Simulation summary

Al3B2As5 in Cm, neutral B vacancy, 30-atom cell, from the pure elements
functional: r2SCAN
defect formation energy: 1.88 eV

MoV2Si in P42/mmc, #131
functional: PBEsol
volume: 13.2 Å³ per atom